Simulation summary

crystal, symmetry, case, theory, remark, result
the gas-phase dissociation Ru(O)H2⁻ → RuH2 + O⁻, -, -, ωB97M-V//ωB97X-D3(BJ), "not checked against measurements; unsure, as CCSD(T) disagrees", 0 K dissociation energy 5.12 eV
a-Al2O3 slab with 7.2 surface OH per nm², -, "reaction O-H* + MoO2Cl2 → O-MoO2Cl* + HCl at a full inhibitor layer of trichloro(propyl)silane (bound by Si(nPr)Cl3 + H* → SiC3H7Cl2* + HCl; 2.7 per nm²), less one molecule per cell,, A = 1.11 nm², P = 10 Pa", transition-state theory on ωB97M-V//r2SCAN+rVV10, not checked against measurements; a higher saddle may lie on the way; one patch of a glass that a learned potential made; the slab has a lower form; with estimated vibrations, "activation energy for reaction out of the adsorbed state from the Arrhenius equation at 400 °C 0.87 eV; log10 of the forward rate constant from the adsorbed state (s⁻¹) at 400 °C 6.7; log k_b (base 10, backward reaction, s⁻¹) at 400 °C 8.3; log10 of the probability of reaction per gas-surface collision at 400 °C -3.1"
tetragonal zirconium oxide, "P4_2/nmc, No. 137", "tetragonal structure, in shear on (010) along [100], other stresses relaxed", RPBE, -, Cauchy shear stress at 1.4% shear strain 1.95 GPa; Cauchy shear stress at 3.5% shear strain 4.83 GPa; Cauchy shear stress at 7% shear strain 9.40 GPa
adsorbate-free Ru(0001), -, "F atom (in F5Mo; bonded to Mo, and to Ru of the surface; F-Mo 2.11 Å, F-surface Ru 2.16 Å; one of 2 alike) of the adsorbed product of the step MoF6 → MoF5* + F*, 0.99 nm⁻² coverage", r2SCAN ΔSCF on r2SCAN+rVV10 geometries, not checked against measurements; the product may have lower forms, "BE(F 1s) + Φ(adsorbate-free surface) − BE(F 1s, F bonded to Mo in MoF6 gas) -4.77 eV; ΔBE_initial(F 1s) vs. F bonded to Mo in MoF6(g), with Φ of the adsorbate-free surface added -2.04 eV; F 1s core-level shift minus its initial-state part, both relative to F bonded to Mo in gas-phase MoF6 and with the adsorbate-free surface work function added -2.73 eV"